Simulation summary

compound, space group, method, remark, magnetic moment per atom [μ_B/atom], measured
K3Mo10O30, C2/m, vdW-DF3-opt2, -, 0.00, -
cubic perovskite RbMnF3, -, RPBE, in its own antiferromagnetic order, 0.00, -
cubanite (CuFe2S3), -, MS2, in its own antiferromagnetic order, 0.00, -
spinel CdCr2S4, Fd-3m, MS2, -, 0.86, saturation moment per atom 0.843 μB (spinel)
orthorhombic Co2Si, -, rVV10, -, 0.20, -
perovskite SmCrO3, -, LDA, in its own antiferromagnetic order; 4f moments left out, 0.00, -
MnBr2, P-3m1, revTPSS, it relaxed far from the starting structure; in its own antiferromagnetic order, 0.00, -
C14 TiMn2, -, B3LYP, in its own antiferromagnetic order, 0.00, -
V6O13, C2/m, r²SCAN, -, 0.21, -
B1 YbAs, -, PBEsol, -, 0.00, -
Pt2B, P63/mmc, revPBE+D3, -, 0.00, -
K3Cr2P3S12, P21/c, r2SCANh, in its own antiferromagnetic order, 0.00, -
alpha-Ti3SiC2, -, r2SCANh, -, 0.00, -
A15 V3Sn, Pm-3n, r2SCANh, in its own antiferromagnetic order, 0.00, -
β-Ti3Au, Pm-3n, MS2, -, 0.00, -
La3S4, I-43d, vdW-DF3-opt2, -, 0.00, -